KPrS<sub>2</sub> (R-3m) by r2SCAN+SOC -> magnetization M 0.50 μ_B/atom
Fe4Pd6ZnAg (I4/mmm) by DFT (r2SCAN) -> magnetization M 1.20 μ_B/atom
CuAu-I-type PtMn, +1.6% uniaxial strain along [001] by MVS -> magnetization M 0.00 μ_B/atom
Cu<sub>2</sub>SnGeO<sub>6</sub> (Pmm2) by rSCAN (remark: not the ground state) -> magnetization M 0.20 μ_B/atom
Pt7Ni2 (P-31m), +0.8% biaxial strain in the (11-20) plane by DFT (PBEsol) -> magnetization M 0.36 μ_B/atom
Mn<sub>2</sub>RuSi (Pmmm) by PBEsol+SOC (remark: doubtful) -> magnetization M 0.50 μ_B/atom
manganese diselenide (P6<sub>3</sub>/mmc) by r2SCAN+rVV10 (remark: not the ground state) -> magnetization M 1.00 μ_B/atom; vs experiment: MnSe2 (P-3m1): saturation moment per atom 1.3 μB (monolayer, film, approximate, MBE-grown on GaSe-seeded GaAs)
YCo<sub>2</sub>P<sub>2</sub> (I4/mmm) by OFR2 -> magnetization M 0.28 μ_B/atom